DFT results

Calculations on monoclinic TiPaO4 in #13 with DFT (r2SCAN) yield a ΔE to next VB (same spin) of 0.00 eV.
Calculations on monoclinic TiCe2K3Se6 in #12 with r²SCAN+rVV10 yield a ΔE to next VB (same spin) of 0.00 eV and an energy separation between the spin-up and spin-down valence-band maxima of 1.48 eV.
Calculations on Cs3Rb2PuF9 in P-3m1 with DFT (r2SCAN) yield a ΔE to next VB (same spin) of 0.25 eV and an energy separation between the spin-up and spin-down valence-band maxima of 1.03 eV.
With r²SCAN+U, we obtain for monoclinic InMnTeO6 in #7 a ΔE to next VB (same spin) of 0.80 eV.
With DFT (r2SCAN), we obtain for tetragonal EuSrH2Br2 in #99 a ΔE to next VB (same spin) of 0.00 eV.
With DFT (r2SCAN), we obtain for Cs2CrTe3O12 in R-3m a ΔE to next VB (same spin) of 0.17 eV.
Calculations on triclinic RhTl3F7 in #1 with r²SCAN+rVV10 yield a ΔE to next VB (same spin) of 0.05 eV.
With r²SCAN+U, we obtain for triclinic K2CoCr4O14·2H2O in #2 a ΔE to next VB (same spin) of 0.11 eV and an energy separation between the spin-up and spin-down valence-band maxima of 0.33 eV.